crystal  space group  system  method  computed band gap [eV]
ScCuOS  R-3m  (11-20) surface, 3.6 Å film  LDA  1.13